tetragonal ordered GaSb₀.₅P₀.₅ (P-4m2) | DFT (LDA) (remark: doubtful: it includes the strain energy of another functional's geometry) | mixing energy relative to GaP and GaSb in the F-43m structure 63.71 meV/atom
cubic ordered GaSb₀.₂₅P₀.₇₅ (P-43m) | DFT (PBEsol) | mixing energy relative to GaP and GaSb in the F-43m structure 60.43 meV/atom